{"formula": "L12 Mn₃Ge", "sg": "Pm3̄m, cubic", "case": "+2% equibiaxial strain in (001)", "xc": "r²SCAN", "lowest zone-centre optic mode frequency (negative when imaginary) [1/cm]": 169.7}
{"formula": "trigonal Ag₂ZrP₂", "sg": "P3̄m1, trigonal", "xc": "LDA", "lowest zone-centre optic mode frequency (negative when imaginary) [1/cm]": 101.7}
{"formula": "trigonal Zn₆S₃SeTe₂", "sg": "P3m1, trigonal", "xc": "r²SCAN", "lowest zone-centre optic mode frequency (negative when imaginary) [1/cm]": 32.05, "average κL at 300 K [W/(m·K)]": 8.060, "κL perpendicular to c at 300 K [W/(m·K)]": 9.236, "isotopically pure lattice thermal conductivity κ_pure at 300 K, averaged over x, y and z [W/(m·K)]": 8.329}
{"formula": "SnZn4S5", "sg": "Imm2", "xc": "HSE06", "lowest zone-centre optic mode frequency (negative when imaginary) [1/cm]": 31.92}
{"formula": "Lu2Ga", "sg": "I4/mmm", "xc": "MACE-MPA-0 (machine-learned potential)", "lowest zone-centre optic mode frequency (negative when imaginary) [1/cm]": 68.04}
{"formula": "cubic Rb₂AuBr", "sg": "Fm3̄m, cubic", "xc": "vdW-DF3-opt2", "lowest zone-centre optic mode frequency (negative when imaginary) [1/cm]": 57.89}
{"formula": "KLaS2", "sg": "P63/mmc", "xc": "BEEF-vdW", "lowest zone-centre optic mode frequency (negative when imaginary) [1/cm]": -49.26}
{"formula": "monoclinic Pd₄Au", "sg": "C2/m, monoclinic", "xc": "PBEsol", "remark": "doubtful: it relaxed to a cell whose proportions differ from the given one's by over 8%", "lowest zone-centre optic mode frequency (negative when imaginary) [1/cm]": 48.55}
{"formula": "tetragonal CoNi₅", "sg": "P4/mmm, tetragonal", "case": "under uniaxial strain of -0.8% in the [110] direction", "xc": "PBEsol", "lowest zone-centre optic mode frequency (negative when imaginary) [1/cm]": 113.2}
{"formula": "Ge2BiGaSe5", "sg": "Cm", "case": "on the lattice of Ge2BiSbSe5", "xc": "PBEsol", "lowest zone-centre optic mode frequency (negative when imaginary) [1/cm]": -120.0}
{"formula": "tetragonal Ni₂CuAl", "sg": "I4̄m2, tetragonal", "xc": "PET-OMat-S (machine-learned potential)", "lowest zone-centre optic mode frequency (negative when imaginary) [1/cm]": 176.9}
{"formula": "trigonal Cd₃Zn₃S₄Se₂", "sg": "P3m1, trigonal", "xc": "Stillinger-Weber (force field)", "lowest zone-centre optic mode frequency (negative when imaginary) [1/cm]": 39.24}
{"formula": "hexagonal Hf₂Al", "sg": "P6₃/mmc, hexagonal", "xc": "HSE06", "lowest zone-centre optic mode frequency (negative when imaginary) [1/cm]": 86.70}
{"formula": "CaCdZnS3", "sg": "Cm", "xc": "PBEsol", "lowest zone-centre optic mode frequency (negative when imaginary) [1/cm]": 50.17, "relative permittivity εr (electronic contribution, averaged over directions)": 5.252, "polarization-averaged long-wavelength refractive index": 2.292}
{"formula": "tetragonal CuHfN₂", "sg": "I4₁/amd, tetragonal", "xc": "PET-OMat-S (machine-learned potential)", "lowest zone-centre optic mode frequency (negative when imaginary) [1/cm]": 80.92}
{"formula": "tetragonal LaFe₂Ge₂", "sg": "I4/mmm, tetragonal", "case": "ε = +1.6% along [100], all other strain components zero", "xc": "PBEsol", "lowest zone-centre optic mode frequency (negative when imaginary) [1/cm]": 113.4}
{"formula": "SnV3CGe3", "sg": "P3m1", "case": "on the lattice of SnSi3CGe3", "xc": "PBEsol", "lowest zone-centre optic mode frequency (negative when imaginary) [1/cm]": -45.42}
{"formula": "trigonal SrMgAsH", "sg": "P3m1, trigonal", "xc": "PBEsol", "remark": "doubtful: it relaxed to a cell whose proportions differ from the given one's by over 8%", "lowest zone-centre optic mode frequency (negative when imaginary) [1/cm]": 51.89, "relative permittivity εr (electronic contribution, averaged over directions)": 8.686, "polarization-averaged long-wavelength refractive index": 2.947}
{"formula": "cubic NbRh₃", "sg": "Pm3̄m, cubic", "xc": "HSE06", "lowest zone-centre optic mode frequency (negative when imaginary) [1/cm]": 147.7}
{"formula": "cubic Sr₃NF₃", "sg": "Pm3̄m, cubic", "xc": "PBEsol", "lowest zone-centre optic mode frequency (negative when imaginary) [1/cm]": 82.17, "birefringence Δn (ne − no)": 0.000}
{"formula": "tetragonal Mg₂La₂Pd", "sg": "I4/mmm, tetragonal", "xc": "vdW-DF-C09", "lowest zone-centre optic mode frequency (negative when imaginary) [1/cm]": 54.12}
{"formula": "monoclinic SrPtP₂", "sg": "P2/m, monoclinic", "xc": "HISS", "lowest zone-centre optic mode frequency (negative when imaginary) [1/cm]": 88.87}
{"formula": "MgCdZn2Se2S2", "sg": "C2", "case": "-2.25% biaxial strain in the (001) plane", "xc": "r²SCAN", "lowest zone-centre optic mode frequency (negative when imaginary) [1/cm]": 65.39}
{"formula": "triclinic GaPOS₃", "sg": "P1, triclinic", "case": "under uniaxial strain of +2.4% in the [001] direction", "xc": "r²SCAN", "lowest zone-centre optic mode frequency (negative when imaginary) [1/cm]": 91.92, "relative permittivity εr (electronic contribution, averaged over directions)": 4.366, "polarization-averaged long-wavelength refractive index": 2.090}
{"formula": "PdPtSn2S8", "sg": "P-1", "case": "+3.6% biaxial strain in the (100) plane", "xc": "PET-MAD-S 1.6+D3(BJ) (machine-learned potential)", "lowest zone-centre optic mode frequency (negative when imaginary) [1/cm]": 78.49}
{"formula": "SrTiO3", "sg": "R-3c", "xc": "PBEsol", "lowest zone-centre optic mode frequency (negative when imaginary) [1/cm]": -62.66}
{"formula": "Sb4O2S2TeSe", "sg": "Cm", "case": "-2% uniaxial strain along [010]", "xc": "PET-OMat-S+D3(BJ) (machine-learned potential)", "lowest zone-centre optic mode frequency (negative when imaginary) [1/cm]": 43.72}
{"formula": "monoclinic ordered AlSb₀.₆As₀.₄", "sg": "Cm, monoclinic", "xc": "SevenNet-0 (machine-learned potential)", "lowest zone-centre optic mode frequency (negative when imaginary) [1/cm]": 63.18}
{"formula": "rhombohedral Hf₂Ti₂Ru", "sg": "R3̄m, rhombohedral", "case": "same cell size and shape as Ti₂Nb₂Ru", "xc": "PBEsol", "lowest zone-centre optic mode frequency (negative when imaginary) [1/cm]": 124.9}
{"formula": "tetragonal NbCu₂", "sg": "I4/mmm, tetragonal", "xc": "r²SCAN", "lowest zone-centre optic mode frequency (negative when imaginary) [1/cm]": 156.4}
{"formula": "tetragonal HfPdAgSi₂", "sg": "I4̄m2, tetragonal", "xc": "PBEsol", "lowest zone-centre optic mode frequency (negative when imaginary) [1/cm]": 66.33, "phonon-limited basal-plane resistivity at 300 K [μΩ cm]": 27.85, "phonon-limited electrical resistivity ρc at 300 K [μΩ cm]": 24.30, "electron-phonon mass enhancement parameter λ": 0.483, "average distance an electron travels between collisions at 300 K [nm]": 6.307}
{"formula": "Cu3Au-type Ni₃In", "case": "under uniaxial strain of +2.4% in the [001] direction", "xc": "HSE12", "lowest zone-centre optic mode frequency (negative when imaginary) [1/cm]": 151.2}